| formula | case | theory | remark | thermochemical reaction threshold ΔE(0 K) [eV] |
|---|---|---|---|---|
| gas-phase ion-pair formation e⁻ + Hdmap → (CH3)2NCH2CHCH3⁺ (rearranged) + OH⁻ + e⁻ | parent molecule: 1-dimethylamino-2-propanol | r²SCAN-D4//ωB97X-D3(BJ) | not checked against measurements | 7.16 |
| gas-phase dissociative electron attachment e⁻ + Si(OH)3(OEt) → Si(OH)2(OEt) + OH⁻ | - | r²SCAN-D4//ωB97X-D3(BJ) | not checked against measurements | 4.00 |
| the gas-phase ion-pair formation e⁻ + CF3 → CF2⁺ + F⁻ + e⁻ | - | CCSD(T)//ωB97X-D3(BJ) | not checked against measurements | 11.61 |
| the gas-phase dissociative ionization e⁻ + CFBr → CF + Br⁺ + 2 e⁻ | - | B2GP-PLYP-D3(BJ)//ωB97X-D3(BJ) | this method's mean absolute error is over its lab check's limit | 14.24 |